Calculated properties

[r2SCAN+rVV10] Na4InGa3Bi2Sb14 (space group Pm): bulk modulus = 26 GPa
[r2SCAN+U] Gd3Ti4SbO14 (space group P21): bulk modulus = 151 GPa
[r2SCAN+U] La7Mo7O30 (space group P-1): bulk modulus = 118 GPa
[DFT-r2SCAN] Li2Ni9Si3O16 (space group Cm): bulk modulus = 197 GPa
[r2SCAN+rVV10] BiNF (space group R3m): bulk modulus = 114 GPa
[DFT-r2SCAN] Ni4CuBe8 (space group R-3m): bulk modulus = 169 GPa
[r2SCAN+U] Bi4Cr3RhO12 (space group R3): bulk modulus = 142 GPa
[DFT-r2SCAN] Be2SnGeP4 (space group P-4m2): bulk modulus = 86 GPa